First-principles data

| compound | space group | system | functional | remark | result |
|---|---|---|---|---|---|
| an extra Ru atom in amorphous Si3N4 | - | charge -1, Fermi level at mid-gap, mean over cells' lowest sites | r²SCAN | not checked against measurements; a learned potential made the glass; the guest binds to a flaw of the glass in some cells | incorporation energy with respect to bulk Ru 2.36 eV; E_sol vs. isolated Ru atom -3.91 eV |
| Ti2AlC | P63/mmc | O trapped at a vacancy of Al, O next to 3 Ti, including the vacancy's formation, O taken from H2O with release of H2, removed Al referred to the pure element | r²SCAN | not checked against measurements | heat of solution without zero-point correction 0.96 eV; zero-point-corrected energy of solution ΔE_sol 0.73 eV |
| TaC | Fm-3m, #225 | zinc-for-tantalum substitution | PBEsol on r²SCAN geometries | not checked against measurements | solution energy of Zn relative to bulk Zn and bulk Ta 3.80 eV |
| Al3Sc | Pm-3m | Na on Sc's site | RPBE on r²SCAN geometries | not checked against measurements | solution energy of Na relative to bulk Na and bulk Sc 2.47 eV |
| NiSi | Pnma | Ga on Ni's site | r²SCAN | not checked against measurements | solution energy of Ga relative to bulk Ga and bulk Ni 2.76 eV |
| RuAl | Pm-3m, #221 | V_Al–C complex, C with 4 Ru and 1 Al neighbors, including vacancy formation, C and Al chemical potentials from diamond and pure Al | r²SCAN+rVV10 on rescaled r²SCAN geometries | not checked against measurements | heat of solution without zero-point correction 4.00 eV |
| amorphous Si2N2O | - | one Kr atom, at one cell's lowest site, centred 2.63 Å from the nearest atom of the undisturbed glass, closest contact Kr to O 2.82 Å | r²SCAN+rVV10 | not checked against measurements; a learned potential made the glass | energy of solution from the gas phase (negative if energetically favourable) 0.38 eV; ZPE correction to E_sol 0.02 eV |
| TiAlN2 | I4_1/amd, #141 | V_Al–F complex, F next to 1 Al and 2 Ti and 4 N, one Ti atom moved from its own site to a site of Al, including the vacancy's formation, F taken from HF with release of H2, removed Al referred to the pure element | r²SCAN | not checked against measurements | heat of solution without zero-point correction 4.30 eV; zero-point-corrected energy of solution ΔE_sol 4.26 eV |